Computed values

## In2 Ir1 [C2/m], +1.5% biaxial strain parallel to (001)
r2SCAN results
remark: without LO-TO splitting
maximum zone-center phonon frequency (no LO-TO splitting): 179 cm-1